First-principles data

Lu2InGaC2O2 in P3m1 was studied in SevenNet-0+D3(BJ) (machine-learned potential), where its heat of formation equals -1.33 eV/atom.